Computed values

At the SevenNet-0 (machine-learned potential) level, Au4Al3 (I4/mmm) shows an E_form of -0.3 eV atom⁻¹.
According to r2SCAN, the orthorhombic Ga3Al2P3Sb2(100) surface (Imm2, #44) (thickness t = 6.1 Å) has a surface energy γ of 0.8 J m-2.
At the PET-OMat-S (machine-learned potential) level, the hexagonal Sc3Ga(10-10) surface (P6_3/mmc, #194) (thickness t = 10.7 Å) shows a surface energy γ of 1.2 J m-2.
At the LDA level, a substitutional Sb impurity at the Si site (site 3 of 5) in orthorhombic VCoNi3Si7 (Amm2, #38) (1 out of 14) (remark: doubtful: it includes the strain energy of another functional's geometry) shows an energy of substitution of 1.9 eV.
According to LDA, a (010) film of Mg2NiGa3 (about 8 Å thick (on the ordered crystal's own axes), with Li for the outermost Mg) has an electron work function of 3.4 eV.
According to vdW-DF-C09, the tetragonal CoPt2Cu(100) surface (I4/mmm, #139) (thickness t = 5.7 Å) has an electron work function of 5.1 eV.
At the PBEsol level, Cu substituting for Ag (next to 2 Ag and 10 Au) in Au13Ag3 (Amm2) (1 in 6) shows an energy of substitution of 0.2 eV.
According to AM05, a substitutional Ge impurity at the Al site (8-fold site) in rhombohedral HfNi4Al3 (R-3m, #166) (1 out of 12) has a density of electronic states g(E) within roughly 0.4 eV on either side of the Fermi level of 0.547 states/eV per atom.
According to HSE06, the rhombohedral Li4BaBi2(10-11) surface (R-3m, #166) (thickness t = 12.4 Å) has an average nearest-neighbor distance ⟨dNN⟩ of 2.918 Å, a film thickness measured between the outermost atomic centers of 12.40 Å and a closest atom–atom distance of 2.767 Å.
At the DD-RSH-CAM level, triclinic H8CdCuO4Cl4 (P-1, #2) (remark: doubtful) shows a theoretical max. energy gap near EF of 6.495 eV.
At the PBEsol level, PdF4 (I41md) shows a theoretical energy band gap of 0.8 eV.
According to PBEsol, the orthorhombic WCo5Pt6(010) surface (Cmmm, #65) (thickness t = 17.0 Å) has a density of electronic states g(E) within roughly 0.2 eV on either side of the Fermi level of 1.151 states/eV per atom, a degree of spin polarisation around EF of -61.32 % and a largest atomic spin magnetic moment of 1.896 μB.